{"formula": "α-Al2O3", "sg": "R-3c", "case": "C incorporated on the Al sublattice neighboring a native O interstitial, in its lowest form at each charge", "xc": "HSE06", "remark": "not checked against measurements", "lowest principal value of the defect elastic dipole, q = +1, Fermi energy at the valence-band maximum (expansion positive) [eV]": 11.3, "intermediate principal value of the elastic dipole tensor (positive = expansive) for charge state +1, Fermi level at the VBM [eV]": 15.6, "maximum principal elastic dipole, charge +1, E_F − E_VBM = 0 (positive for expansion) [eV]": 19.5}
{"formula": "Ir(211): Ir(CH3C(O)CC(CH3)O)(CO)2* -> Ir(CO)2* + CH3C(O)CC(CH3)O*", "xc": "optB88-vdW//rev-vdW-DF2", "remark": "the same calculation in rev-vdW-DF2 missed its lab check", "energy barrier for the surface reaction from the adsorbed initial state [eV]": 0.33}
{"formula": "amorphous indium zinc oxide with an atomic In:Zn ratio of 1:1", "case": "O atom (neighbours Zn at 1.90 Å (which has 4 O), Zn at 2.04 Å (4 O), In at 2.11 Å (6 O), In at 2.21 Å (6 O)), defect-free, quenched sample 1, 1 eV broadening, energy scale calibrated to ZnO's measured peak", "xc": "r²SCAN with a full core hole", "remark": "such values missed their lab check; a learned potential made the glass", "E_onset (O K-edge, σ = 0.25 Mb) [eV]": 531.81, "centre of gravity of the oxygen K-edge X-ray absorption spectrum over 528–548 eV [eV]": 538.63, "photon energy of the 1st of 2 absorption maxima at the oxygen K edge [eV]": 535.4, "O K-edge absorption peak energy (2nd of 2 peaks) [eV]": 538.3}
{"formula": "AlN(10-10), with one F on each top Al and one H on each top N, after replacing 3.2 N per nm² by 3 F each", "case": "removal of one surface atom as AlF3(g), 0.93 nm² cell", "xc": "r²SCAN+rVV10", "remark": "not checked against measurements; a rebuilt layer, which a real surface needn't reach; an upper bound", "energy of removal at the most favourable site found, using surface ligands where any are needed [eV]": 2.25}